- bare Cu(111), ordered monolayer of the alkyne C10H18 (R-C≡CH → RCC* + ½ H2, R = octyl), 3.64 molecules per nm², 1 per cell: optB88-vdW on rev-vdW-DF2 geometries (remark: this kind of calculation missed its lab check; such changes were mostly too negative; noisy by about 0.05 eV) change in work function on coating -1.68 eV
- bare α-Al2O3(0001), ordered monolayer of the amine C12H27N (R-NH2 → RNH2*, R = dodecyl), 3.41 molecules per nm², 2 per cell: optB88-vdW on rev-vdW-DF2 geometries (remark: this kind of calculation missed its lab check; such changes were mostly too negative) change in work function on coating (the step in the vacuum level, with no band bending) -2.35 eV